- N2 on hydroxylated m-HfO2 (-111) with 2.3 on-top OH, 2.3 bridging OH and 2.3 co-adsorbed H2O molecules per nm², intact molecule, surface coverage 0.76 nm^-2: HSE06-D3//r²SCAN+rVV10 (remark: not checked against measurements) E_ads (negative for stable adsorption) -0.27 eV
- GaMe2(OiPr) adsorbed on α-cristobalite SiO2(101) with 4.9 single silanols per nm², intact molecule, surface coverage 0.61 nm^-2: RPBE-D3//r²SCAN+rVV10 (remark: the same calculation in r2SCAN+rVV10 missed its lab check; counts from the monomer, though the vapour can be largely dimers) E_ads (negative for stable adsorption) -1.13 eV
- imidazole adsorbed on Si(100)-(2×1), with one Cl on each dimer atom, coverage 0.85 per nm², intact: rev-vdW-DF2//r²SCAN+rVV10 (remark: not checked against measurements; a bond of the surface opens) E_ads (negative for stable adsorption) -0.50 eV
- W(NtBu)2(NMe2)2 adsorbed on hydroxylated α-Al2O3(0001), with 15.3 bridging OH per nm², intact molecule, surface coverage 0.73 nm^-2: ωB97M-V//r²SCAN+rVV10 (remark: not checked against measurements) E_ads (negative for stable adsorption) -1.18 eV